Calculated properties

La3SiSn2 (C2/m, monoclinic) by r²SCAN => current spin polarization P (majority minus minority) 0.0 %
Cs2F6InTl (Fm-3m, cubic) by HSE06 under pressure (with r2SCAN's cells and pressures) => derivative of the minimum direct HSE06 bandgap with respect to ln V 3.54 eV
H4HfV2 (I41/a, tetragonal) by PBEsol+DMFT at 600 K with a fixed double counting => share of the density of states projected onto magnetic ions at the poorer gap edge in dynamical mean-field theory (0 if there is no gap or a wide band sets it) 0.0 %
ClLi6O5P (F-43m, cubic) by r²SCAN => ΔHf -2.4 eV per atom